First-principles data

* Mo₃CsS₃ [P6₃/m], ruthenium dopant on a molybdenum site (Ru_Mo), 1-in-12 replacement: HSE06 (remark: doubtful: the moment doesn't fit the electron count, so bands are partly filled on this k-mesh) calculated widest gap near the Fermi level 0.207 eV, calculated gap between filled and empty levels 0.000 eV, net spin moment of the cell 1 μB, largest spin moment on one atom 0.368 μB
* RbNaHgF6 [P312], (11-20) surface, 8.8 Å film: r2SCAN surface energy 0.3 J/m2
* CaCuW2O8 [P-1], neutral Cu-on-W antisite, 36-atom cell: r2SCAN mean outward shift of the defect site's first shell of neighbours 0.007 Å, largest shift of a host atom 0.376 Å
* Zn₆La₂Ge₃ [P-62m], (10-10)-oriented surface, 6.6 Å slab: HSE06 (remark: doubtful) density of states within about 0.2 eV of the Fermi level 0.329 states/eV per atom